First-principles data

## electron ionization of gaseous Ru(OH)2 with neutral loss of Ru(OH) to leave OH⁺ and 2 free electrons
PBE0-D3(BJ)//ωB97X-D3(BJ) results
remark: not checked against measurements
reaction threshold energy from thermochemistry at 0 K: 16.90 eV

## reaction Ru(EtCp)2* → Ru(EtCp)* + (EtCp)* on Ru(0001) precovered with 7.5 O per nm², 1.59 nm² cell
rev-vdW-DF2 results
remark: this method missed its lab check on clean surfaces' barriers; DFT didn't follow the whole path
barrier height from the adsorbed reactant to the transition state: 1.76 eV
E_TS − E(gas-phase reactant): 0.44 eV

## gas-phase oxidative addition of SiH4 to Ir(acac)(CO)2 to give IrH(SiH3)(acac)(CO)2, acac: acetylacetonate
ωB97M-V//ωB97X-D3(BJ) results
remark: this method missed its lab check on transition metals' reaction enthalpies
enthalpy change from reactants to products at 298 K: -36.0 kJ/mol
ΔG_rxn (100 °C, 1 bar): 12.0 kJ/mol
ΔG_rxn (200 °C, 1 bar): 25.5 kJ/mol
ΔG_rxn (300 °C, 1 bar): 39.0 kJ/mol
ΔG_rxn (400 °C, 1 bar): 52.3 kJ/mol

## bare Mo(110) surface versus an amorphous Si3N4 surface with 4.3 NH2 per nm² and 4.3 NH per nm², initial uptake of MoOF4 after the inhibitor (dimethylamino)trimethylsilane (100 Pa; a layer with a one-molecule gap in each cell wherever it stays), precursor at 10 Pa
transition-state theory on rev-vdW-DF2//r²SCAN+rVV10 (no better than guessing on published processes) results
remark: this method missed its lab check on sticking probabilities; first steps on ideal surfaces, not a film's selectivity; one patch of a glass that a learned potential made; the slab has a lower form; this approach missed its lab check on selectivity; uptake on Mo(110) may be too high
log10(R_Mo(110)/R_Si3N4) for uptake at 250 °C: 0.0
log10(R_Mo(110)/R_Si3N4) for uptake at 400 °C: 0.1
log10(R_Mo(110)/R_Si3N4) for uptake at 550 °C: 0.2

## pristine am-InGaZnO4 surface, Ga atom (in C4H10Ga; bonded to 2 C, and to 2 O of the surface) of reacted GaEt3 (split into C4H10Ga (on O) and C2H5 (on Ga)), coverage 0.86 per nm²
r²SCAN on r²SCAN+rVV10 geometries results
remark: one small patch, and a learned potential made the glass; other products may be lower
Bader atomic charge q(Ga) in the electronic ground state: 1.45 e
Bader charge of Ga with the core hole (hole charge included): 1.74 e
adsorbate Bader electron gain in the core-hole state (overstates charge transfer): 0.30

## unsupported 3-cation-layer Hf0.5Zr0.5O2 (100) slab cleaved from the tetragonal P42/nmc phase, indexed on a 3.6 × 3.6 × 5.2 Å cell, Hf and Zr in alternate planes, bare
r²SCAN+rVV10 results
remark: not checked against measurements; the film left that phase as it relaxed, and what it became depends on the search
excess normal force per unit width per face along the 5.18 Å cell edge (positive in tension): 0.43 N/m
excess stress per surface transverse to the 5.18 Å cell edge (positive values tensile): 3.86 N/m
absolute off-diagonal in-plane component of the excess stress tensor per face, with one axis along the 5.18 Å cell edge: 0.08 N/m

## [IrCl5(H2O)]- in aqueous media, octahedral, doublet
ωB97M-V/SMD//B3LYP-D4 with no outer waters results
E_HOMO: -9.507 eV
E_LUMO (possibly a diffuse state): -2.746 eV
ΔE_solv (continuum model): -228.9 kJ/mol
dipole moment relative to the centre of mass: 8.68 D

## the gas-phase reaction SnMe3(O2CH) → SnMe3 + O2CH
PBE0-D3(BJ) results
remark: not checked against measurements
bond strength as the dissociation enthalpy at T = 298 K: 389.9 kJ/mol
ΔS(298 K, 1 bar) for the reaction: 170 J/(mol K)

## 4H-carborundum in #186, Ag at the C position (Ag_C), on the 2b site with 4 Si neighbours at a mean 1.88 Å
r²SCAN with HSE06 band edges results
remark: less sure for a partly filled d or f shell; an unsure finite-size correction; the host's gap may be too narrow
E(3+/2+) - E_VBM: 1.18 eV
E_CBM - E(3+/2+): 1.96 eV

## Mo((CH3)3CN)(N(CH3)2)2 adsorbed on Mo(321)
rev-vdW-DF2 results
remark: this method missed its lab check
formation energy (reference phases: Mo(s), CH4(g), NH3(g), H2(g)): 2.98 eV

## the gas-phase dissociative electron attachment e⁻ + AlBr3(C2H4) → AlBr2(C2H4)⁻ + Br
r²SCAN-D4//ωB97X-D3(BJ) results
remark: not checked against measurements
reaction threshold energy from thermochemistry at 0 K: 1.50 eV

## cubic ruthenium monoaluminide (RuAl) in #221, free-standing (110) slab, 1.48 nm thick,, 7 atomic layers, 300 K, current along [001]
RPBE on rescaled r²SCAN geometries results
remark: not checked against measurements; functionals differ widely on its moments
ballistic Landauer conductance per unit width at μ − E_F = -0.2 eV: 24.0 G₀/nm
ballistic Landauer conductance per unit width at μ − E_F = -0.1 eV: 22.8 G₀/nm
ballistic Landauer conductance per unit width at μ − E_F = +0.1 eV: 20.7 G₀/nm
ballistic Landauer conductance per unit width at μ − E_F = +0.2 eV: 18.4 G₀/nm